At the harmonic transition-state theory on rev-vdW-DF2 level, the reaction Ru(PhEt)(chd)* → Ru(chd)* + PhEt* on Ru(0001) precovered with 7.5 O per nm² (1.59 nm² cell, PhEt: ethylbenzene, chd: 1,3-cyclohexadiene) (remark: this method missed its lab check on clean surfaces' barriers; any barrier to entering the layer is left out; may be too fast, as any rise to the separated fragments isn't counted) shows a common logarithm of the reaction probability per surface collision from the gas phase at 300 °C, layer blocking not included of -5.8.
At the harmonic transition-state theory on rev-vdW-DF2 level, NH3* → NH2* + H* on Mo(110) precovered with 6.2 I/nm² (1.12 nm² cell) (remark: this method missed its lab check on clean surfaces' barriers; any barrier to entering the layer is left out) shows a common logarithm of the reaction probability per surface collision from the gas phase at 300 °C, layer blocking not included of -3.6.
According to harmonic transition-state theory on RPBE//rev-vdW-DF2, the reaction Ir(MeCp)(chd)* → Ir(cyclo[C(CH2)CHCHCHCH])(chd)* + H* on Ir(211) precovered with 7.7 NH per nm² (1.82 nm² cell, chd: 1,3-cyclohexadiene) (remark: may be too fast, as any rise to the separated fragments isn't counted) has a common logarithm of the reaction probability per surface collision from the gas phase at 300 °C, layer blocking not included of -27.8.
At the harmonic transition-state theory on r2SCAN+rVV10//rev-vdW-DF2 level, the reaction Rh(hfac)(CO)2* → Rh(CF3C(O)CC(CF3)O)(CO)2* + H* on Rh(111) precovered with 23.5 B per nm² (1.57 nm² cell, hfac: hexafluoroacetylacetonate) (remark: the same calculation in rev-vdW-DF2 missed its lab check on clean surfaces' barriers; the layer has a lower arrangement that the search missed; the barrier may be too high, as the path starts above the reactants' lowest state; the surface itself rearranges; the layer rearranges into a higher form than its reference, and a lower one may exist; the search may have missed a lower arrangement of the layer; only an estimate, as no saddle converged; the slab's lower magnetic state isn't used; may be too fast, as any rise to the separated fragments isn't counted) shows a log10 γ at 300 °C, γ = reaction probability per gas-surface collision of 0.0.